r2SCAN+rVV10 run on AlIn4S6 [Cc, No. 9] finished: states at the Fermi level = 0.15 per eV per atom
r2SCAN run on AuNbHf [P4/nmm, No. 129] finished: interband ε2 (3 eV) = 22, interband ε2 (5 eV) = 13
r2SCAN run on AlIrTaLi [F-43m, No. 216] finished: volume = 14.4 Å³ per atom
r2SCAN+rVV10 run on NpRbSe2 [R-3m, No. 166] finished: site moments (Np) = 3.76 μB, site moments (Se) = -0.04 μB